Calculations on PF3 adsorbed on the Co/Si termination of CoSi(100) with r²SCAN+rVV10//rev-vdW-DF2 (remark: the same calculation in rev-vdW-DF2 missed its lab check on binding energies; the slab's lower magnetic state isn't used) yield a free energy of adsorption with harmonic vibrational contributions at 200 °C and 10 Pa of -0.94 eV, a free energy of adsorption with harmonic vibrational contributions at 300 °C and 10 Pa of -0.69 eV and a free energy of adsorption with harmonic vibrational contributions at 400 °C and 10 Pa of -0.45 eV.

With r²SCAN+rVV10, we obtain for the reaction AcOH → OAc* + H* (by O-H scission; AcOH = acetic acid) on pristine Pt(111) (1.07 nm² cell) (remark: not checked against measurements; its electronic state is in doubt) a reaction energy from the separated reactants to the adsorbed products of -0.97 eV.